At the SevenNet-0 (machine-learned potential) level, Hf2NS in P6_3/mmc, no. 194 shows a frequency of the lowest Γ-point optical mode (negative values denote imaginary frequencies) of 39.75 1/cm.